crystal	space group	case	theory	remark	result
zinc-blende ZnSe	F-43m, no. 216	H incorporated on the Se sublattice (H_Se), off-centre H configuration, q = +1, n_def = 1 × 10^20 cm^-3, phonon–electron scattering omitted	r²SCAN + T-matrix and Boltzmann transport	this method missed its lab check on dopants that give free carriers	lattice thermal conductivity κ_L at 300 K in the mass-only approximation for defect scattering 16.2 W/mK
2H-AlN	-	As incorporated on the Al sublattice (As_Al), charge state -1, 1 unpaired electron, free-carrier scattering neglected, defect concentration 1 × 10²⁰ cm⁻³	r²SCAN + T-matrix and Boltzmann transport	this method missed its lab check on dopants that give free carriers; the defect's scattering is probably a little low; leaves out scattering by the defect's spin or reorientation	phonon thermal conductivity normal to the c-axis at 300 K 105 W/mK; lattice contribution to the thermal conductivity in the c direction at 300 K 106 W/mK
beta-Ga2O3	C2/m, no. 12	Na incorporated on the Ga sublattice (Na_Ga), octahedral Ga position, charge q = 0, defect density 1e20 cm⁻³, cell setting with b < c < a	r²SCAN + T-matrix and Boltzmann transport	this method missed its lab check; rough, as an atom is too loosely held to be harmonic	κ_ph (∥ a, 300 K) 7.60 W/mK; lattice thermal conductivity along the b axis at 300 K 14.1 W/mK; κ_lat normal to the ab plane at 300 K 10.1 W/mK
3C-SiC	F-43m, no. 216	Re incorporated on the Si sublattice (Re_Si), +1 charge state with 2 unpaired e⁻, excluding scattering by free carriers	r²SCAN + T-matrix and Boltzmann transport	this method missed its lab check on dopants that give free carriers; the defect's scattering is probably a little low; leaves out scattering by the defect's spin or reorientation	κ_L at 300 K with 1 × 10¹⁷ defects/cm³ 498 W/mK; lattice component of the thermal conductivity at 300 K with 1 × 10¹⁸ defects per cm³ 465 W/mK; 300 K lattice thermal conductivity at a defect density of 1E19 cm-3 362 W/mK; κ_ph (T = 300 K, N_def = 1 × 10²⁰ cm⁻³) 171 W/mK